Computed values

[r2SCAN on r2SCAN+rVV10 geometries] Tc-doped 2H-MoS2 (P63/mmc) with 4.17% of Mo sites substituted (7.7×10²⁰ cm⁻³), bulk vdW solid, neutral dopant array, undoped-host lattice parameters from r2SCAN+rVV10, site point group mm2, SOC off (remark: not checked against measurements; another form is close in energy, and other methods may prefer it): calculated centroid of the majority-spin Tc d-derived in-gap level, measured from the valence band maximum = 0.66 eV, calculated lower edge of the majority-spin in-gap Tc d band relative to the VBM = 0.48 eV, calculated highest energy of the majority-spin Tc d-like gap state above the top of the valence band = 0.73 eV, occupancy of the majority-spin in-gap Tc d level = 99 %, Tc-projected weight of the spin-majority Tc d gap state = 30 %